{"formula": "Hf₂VN₃", "sg": "I4/mmm", "xc": "DFT-PBEsol", "density of states within about 0.2 eV of the Fermi level [states/eV per atom]": 0.495, "spin polarisation near the Fermi level [%]": 26.80, "largest spin moment on one atom [μB]": 0.821}
{"formula": "B2 MgAg", "sg": "Pm-3m", "case": "at 5 GPa", "xc": "DFT-r2SCAN", "density of states within about 0.2 eV of the Fermi level [states/eV per atom]": 0.265, "mean Fermi velocity [10⁵ m/s]": 13.50, "Drude plasma energy (mean over directions) [eV]": 8.790, "resistivity times mean free path, ρλ (mean over directions) [10⁻¹⁶ Ω m²]": 9.015}